Simulation summary

## hexagonal ReB2 in P63/mmc, No. 194, at 8 GPa
GGA-PBE results
near-Fermi-level density of states (DOS, window half-width ≈ 0.4 eV): 0.350 states/eV per atom

## tetragonal Ga2AsBi in P-4m2, No. 115, (110) biaxial strain, ε = -1.5%
AM05 results
E(ε) − E(0): 3.067 meV atom⁻¹
mean in-plane normal stress in the tension-positive convention: -1.262 GPa

## trigonal ordered InAs0.5Sb0.5 in P3m1, No. 156, in the In2PSb lattice
GGA-PBE results
average nearest-neighbor distance: 2.687 Å
⟨dNN⟩ (As site, 4-fold coordination): 2.676 Å

## orthorhombic PdCo3 in Imm2, No. 44, ferromagnetic order
DFT-LDA results
near-Fermi-level density of states (DOS, window half-width ≈ 0.4 eV): 0.999 states/eV per atom
spin polarization near the Fermi level: -61.84 %
largest local spin magnetic moment μ_spin: 1.731 μ_B

## rhombohedral Fe2ScY4Mg in R-3m, No. 166
SevenNet-l3i5 (machine-learned potential) results
average volume per atom: 23.5 Å³ per atom

## W2Ni in Fm-3m
EAM (force field) results
remark: without LO-TO splitting
highest phonon wavenumber at q = 0 (without LO–TO splitting): 250 cm-1

## Ni11CdO16 in P-4m2
r²SCAN results
magnetic moment per atom: 0.07 μB/atom

## rhombohedral Y3LaO6 in R3, No. 146, (0001) biaxial strain, ε = -1.2%
PET-OMat-S (machine-learned potential) results
average volume per atom: 15.3 Å³ per atom